Simulation summary

## WC in P-6m2, Mn diffusion via vacancies, substitutional on the C site, paired with V_C
RPBE on r²SCAN geometries results
remark: the same calculation in r2SCAN missed its lab check
activation energy of diffusion at a fixed vacancy concentration: 2.89 eV

## TiAl3 in I4/mmm, Hf diffusion via vacancies, substitutional on the Al site, paired with V_Al
r2SCAN results
remark: this method missed its lab check; an upper bound
activation energy of diffusion at a fixed vacancy concentration: 1.16 eV

## Ti2CN in I4_1/amd, Al diffusion via vacancies, ordered-alloy cell, substitutional defect at Ti as a complex with a Ti monovacancy
PBEsol on r²SCAN geometries results
remark: the same calculation in r2SCAN missed its lab check
activation energy of diffusion at a fixed vacancy concentration: 4.35 eV

## TaSi2 in P6_222, Cu diffusion via vacancies, substitutional on the Ta site, paired with V_Ta
optB86b-vdW on r²SCAN geometries results
remark: the same calculation in r2SCAN missed its lab check; an upper bound
activation energy of diffusion at a fixed vacancy concentration: 5.04 eV

## TaN in P-6m2, Ti diffusion via vacancies, substitutional on the Ta site, paired with V_Ta
optB86b-vdW on r²SCAN geometries results
remark: the same calculation in r2SCAN missed its lab check; a lower path may be missing
activation energy of diffusion at a fixed vacancy concentration: 3.51 eV

## TiN in Fm-3m, Mo migration by the vacancy mechanism, on Ti's site, paired with a vacancy of Ti
r2SCAN results
remark: this method missed its lab check
activation energy of diffusion at a fixed vacancy concentration: 4.09 eV

## TaC in Fm-3m, Ti diffusion via vacancies, substitutional on the Ta site, paired with V_Ta
PBEsol on r²SCAN geometries results
remark: the same calculation in r2SCAN missed its lab check
activation energy of diffusion at a fixed vacancy concentration: 5.72 eV

## WSi2 in I4/mmm, Co diffusion via vacancies, substitutional on the W site, paired with V_W
RPBE on r²SCAN geometries results
remark: the same calculation in r2SCAN missed its lab check; may not be converged with the cell's size; an upper bound
activation energy of diffusion at a fixed vacancy concentration: 5.94 eV

## NbC in Fm-3m, Mo migration by the vacancy mechanism, on Nb's site, paired with a vacancy of Nb
RPBE on r²SCAN geometries results
remark: the same calculation in r2SCAN missed its lab check; the ideal crystal is unstable in this method
activation energy of diffusion at a fixed vacancy concentration: 4.30 eV

## ZrN in Fm-3m, Al diffusion via vacancies, substitutional on the N site, paired with V_N
RPBE on r²SCAN geometries results
remark: the same calculation in r2SCAN missed its lab check
activation energy of diffusion at a fixed vacancy concentration: 2.21 eV

## Ti5Si3 in P6_3/mcm, Ni diffusion via vacancies, substitutional on the Ti site, paired with V_Ti
RPBE on r²SCAN geometries results
remark: the same calculation in r2SCAN missed its lab check; a lower electronic state may exist
activation energy of diffusion at a fixed vacancy concentration: 2.28 eV

## HfN in Fm-3m, Ru diffusion via vacancies, substitutional on the N site, paired with V_N
r2SCAN results
remark: this method missed its lab check
activation energy of diffusion at a fixed vacancy concentration: 3.07 eV

## Nb2N in P-31m, Ni diffusion via vacancies, substitutional on the Nb site, paired with V_Nb
RPBE on r²SCAN geometries results
remark: the same calculation in r2SCAN missed its lab check
activation energy of diffusion at a fixed vacancy concentration: 2.46 eV

## W2C in P-31m, Al migration by the vacancy mechanism, on W's site, paired with a vacancy of W
RPBE on r²SCAN geometries results
remark: the same calculation in r2SCAN missed its lab check
activation energy of diffusion at a fixed vacancy concentration: 2.64 eV

## MoC in P-6m2, Al migration by the vacancy mechanism, on Mo's site, paired with a vacancy of Mo
RPBE on r²SCAN geometries results
remark: the same calculation in r2SCAN missed its lab check
activation energy of diffusion at a fixed vacancy concentration: 2.10 eV

## Ta2N in P-31m, Si diffusion via vacancies, substitutional on the Ta site, paired with V_Ta
r2SCAN results
remark: this method missed its lab check
activation energy of diffusion at a fixed vacancy concentration: 2.39 eV

## CoSi2 in Fm-3m, Au diffusion via vacancies, substitutional on the Si site, paired with V_Si
PBEsol on r²SCAN geometries results
remark: the same calculation in r2SCAN missed its lab check
activation energy of diffusion at a fixed vacancy concentration: 0.50 eV

## RuAl in Pm-3m, Au diffusion via vacancies, substitutional on the Ru site, paired with V_Ru
RPBE on r²SCAN geometries results
remark: the same calculation in r2SCAN missed its lab check; an upper bound
activation energy of diffusion at a fixed vacancy concentration: 2.08 eV

## CuAl2 in I4/mcm, Cr diffusion via vacancies, substitutional on the Al site, paired with V_Al
r2SCAN results
remark: this method missed its lab check; an upper bound
activation energy of diffusion at a fixed vacancy concentration: 0.61 eV

## NiSi in Pnma, W diffusion via vacancies, Ni sublattice, paired with V_Ni, lattice parameters b < a < c
PBEsol on r²SCAN geometries results
remark: the same calculation in r2SCAN missed its lab check
activation energy of diffusion at a fixed vacancy concentration: 1.90 eV

## MoN in Pnma, Si diffusion via vacancies, replacing molybdenum, paired with a molybdenum vacancy, with b < c < a
optB86b-vdW on r²SCAN geometries results
remark: the same calculation in r2SCAN missed its lab check; the perfect host can distort, which makes this less sure; a structure wasn't relaxed in its final electronic state; may not be converged with the cell's size
activation energy of diffusion at a fixed vacancy concentration: 2.17 eV

## NiAl in Pm-3m, Ga diffusion via vacancies, substitutional on the Ni site, paired with V_Ni
r2SCAN results
remark: this method missed its lab check; an upper bound
activation energy of diffusion at a fixed vacancy concentration: 2.80 eV

## MoSi2 in I4/mmm, Ge diffusion via vacancies, substitutional on the Si site, paired with V_Si
PBEsol on r²SCAN geometries results
remark: the same calculation in r2SCAN missed its lab check; may not be converged with the cell's size
activation energy of diffusion at a fixed vacancy concentration: 0.53 eV

## TiC in Fm-3m, Au diffusion via vacancies, substitutional on the C site, paired with V_C
r2SCAN results
remark: this method missed its lab check
activation energy of diffusion at a fixed vacancy concentration: 3.09 eV